{"formula": "Sc4PdNi3", "sg": "R-3m", "xc": "PBEsol+DMFT", "largest screened d-shell local moment in the paramagnetic phase [μB]": 0.065, "instantaneous d-shell moment (maximum over sites) [μB]": 1.012, "mass enhancement m*/m": 1.135}
{"formula": "tetragonal Hf2MoCo6Al3", "sg": "P4/mmm", "xc": "PBEsol+DMFT", "largest screened d-shell local moment in the paramagnetic phase [μB]": 0.670, "instantaneous d-shell moment (maximum over sites) [μB]": 1.803, "mass enhancement m*/m": 1.729}
{"formula": "orthorhombic NiNb2O6", "sg": "Cmmm", "xc": "PBEsol+DMFT", "remark": "not the ground state", "largest screened d-shell local moment in the paramagnetic phase [μB]": 1.841, "instantaneous d-shell moment (maximum over sites) [μB]": 1.889}
{"formula": "trigonal Fe3Co4Pt3", "sg": "P3m1", "xc": "PBEsol+DMFT", "largest screened d-shell local moment in the paramagnetic phase [μB]": 2.298, "instantaneous d-shell moment (maximum over sites) [μB]": 2.659}